Crystal  Symmetry  System  Functional  Remark  Result
Rb3TeF  Pm-3m  (001) biaxial strain, ε = +2%  GGA-PBEsol  -  strain-induced change in total energy 3.143 meV/atom; avg. in-plane stress (+ = tension) 0.831 GPa
Ga2Te5  I4/m  +1.2% uniaxial deformation along [001]  GGA-PBEsol  -  strain-induced change in total energy 0.828 meV/atom; tension-positive uniaxial stress 0.730 GPa
half-Heusler RuZrTe  -  uniaxially strained by +2.4% along [111], zero transverse strain  PET-OMat-S (machine-learned potential)  -  strain-induced change in total energy 8.599 meV/atom; tension-positive uniaxial stress 5.391 GPa
β-MoSi2  P6222  under +5.4% shear between [1-100] and [0001]  GGA-PBEsol  -  strain-induced change in total energy 17.80 meV/atom; shear stress component 7.944 GPa
n = 3 Ruddlesden–Popper Ti3Sr4O10  -  (001) biaxial strain, ε = +1%  r2SCAN+D3(BJ)  -  strain-induced change in total energy 2.597 meV/atom; avg. in-plane stress (+ = tension) 3.260 GPa
GaIn5P4Sb2  C222  uniaxially strained by +1% along [010], zero transverse strain  LDA  -  strain-induced change in total energy 0.672 meV/atom; tension-positive uniaxial stress 0.798 GPa
TaBiBa2O6  C2/m  -2% uniaxial deformation along [001]  r²SCAN  -  strain-induced change in total energy 3.355 meV/atom; tension-positive uniaxial stress -3.377 GPa
YSi2  P6/mmm  +3.6% uniaxial strain along [1-100], other dimensions held  HSE06  doubtful  strain-induced change in total energy 2.494 meV/atom
Au4SnSiBi4  Pm  (001) biaxial strain, ε = +1.5%  HSE06  doubtful  strain-induced change in total energy 2.019 meV/atom
GaIn3N2As2  Cm  +1% biaxial (010) strain at constant perpendicular cell length  r²SCAN  -  strain-induced change in total energy 2.664 meV/atom; avg. in-plane stress (+ = tension) 2.088 GPa
NiScLiSi  F-43m  (001) biaxial strain, ε = +1.2%  r²SCAN  -  strain-induced change in total energy 2.606 meV/atom; avg. in-plane stress (+ = tension) 2.611 GPa
Mg3HgS4  P-43m  +1% biaxial strain in the (110) plane  r²SCAN  -  strain-induced change in total energy 1.394 meV/atom; avg. in-plane stress (+ = tension) 0.953 GPa
YbCs2Cl4  I4/mmm  (001) biaxial strain, ε = -0.75%  GGA-PBEsol  -  strain-induced change in total energy 0.793 meV/atom; avg. in-plane stress (+ = tension) -0.434 GPa
antiperovskite InSc3N  -  -1% uniaxial deformation along [111]  PET-MAD-S 1.6 (machine-learned potential)  -  strain-induced change in total energy 0.983 meV/atom; tension-positive uniaxial stress -1.840 GPa
Al2Y  P6/mmm  (0001) biaxial strain, ε = -1%  MACE-MPA-0 (machine-learned potential)  -  strain-induced change in total energy 2.193 meV/atom; avg. in-plane stress (+ = tension) -1.705 GPa
TiCs2Se3  Cmcm  (010) biaxial strain, ε = +2%  GGA-PBEsol  -  strain-induced change in total energy 3.399 meV/atom; avg. in-plane stress (+ = tension) 0.782 GPa
TaLaBa2O6  C2/m  -3% biaxial (001) strain at constant perpendicular cell length  vdW-DF2  -  strain-induced change in total energy 26.56 meV/atom; avg. in-plane stress (+ = tension) -8.702 GPa
BiMgSbF12  P1  (001) biaxial strain, ε = +3%  r2SCAN+D3(BJ)  -  strain-induced change in total energy 4.149 meV/atom; avg. in-plane stress (+ = tension) 1.594 GPa
CdI2-type SiS2  P-3m1  +2.25% uniaxial strain along [11-20], other dimensions held  optB88-vdW  -  strain-induced change in total energy 5.382 meV/atom; tension-positive uniaxial stress 3.924 GPa
InSn  P4/mmm  -1% uniaxial strain along [100]  LDA  doubtful: the k-mesh, or the interpolation on it, may be too coarse  strain-induced change in total energy 0.557 meV/atom; tension-positive uniaxial stress -0.853 GPa
AlGa2P3  P3m1  (0001) biaxial strain, ε = -1%  GGA-PBEsol  -  strain-induced change in total energy 2.703 meV/atom; avg. in-plane stress (+ = tension) -2.000 GPa
wolframite-type TaInO4  -  under +2.25% shear between [100] and [010]  MACE-MPA-0 (machine-learned potential)  -  strain-induced change in total energy 1.019 meV/atom; shear stress component 1.168 GPa
CdAgNaGeSe4  I-4  uniaxially strained by +1% along [100], zero transverse strain  r²SCAN  -  strain-induced change in total energy 0.493 meV/atom; tension-positive uniaxial stress 0.573 GPa
beta-Y2Si2O7  -  +2% biaxial (001) strain at constant perpendicular cell length  GGA-PBEsol  -  strain-induced change in total energy 10.56 meV/atom; avg. in-plane stress (+ = tension) 6.285 GPa
27R-SiC  R3m  +3% uniaxial deformation along [1-100]  r²SCAN  -  strain-induced change in total energy 14.01 meV/atom; tension-positive uniaxial stress 14.34 GPa
rocksalt InAs  -  (001) biaxial strain, ε = +2%  GFN1-xTB (tight binding)  -  strain-induced change in total energy 13.39 meV/atom; avg. in-plane stress (+ = tension) 5.055 GPa
ZnGaInO4  R3m  uniaxially strained by -4.5% along [11-20], zero transverse strain  PET-OMat-S (machine-learned potential)  -  strain-induced change in total energy 18.98 meV/atom; tension-positive uniaxial stress -11.48 GPa
In2SnS  I-42d  +1.5% biaxial strain in the (001) plane  r²SCAN  -  strain-induced change in total energy 2.236 meV/atom; avg. in-plane stress (+ = tension) 0.761 GPa
TiO2  Pna21  uniaxially strained by +2% along [010], zero transverse strain  GGA-PBEsol  -  strain-induced change in total energy 3.328 meV/atom; tension-positive uniaxial stress 2.208 GPa
Cd3HgO4  Pmmm  uniaxially strained by +3% along [010], zero transverse strain  BEEF-vdW  -  strain-induced change in total energy 5.436 meV/atom; tension-positive uniaxial stress 4.096 GPa
Si-III  -  (110) biaxial strain, ε = +1%  SCC-DFTB (tight binding)  -  strain-induced change in total energy 2.154 meV/atom; avg. in-plane stress (+ = tension) 1.873 GPa
HfCs2Br5I  I4mm  +2% uniaxial deformation along [110]  GGA-PBEsol  -  strain-induced change in total energy 0.537 meV/atom; tension-positive uniaxial stress 0.242 GPa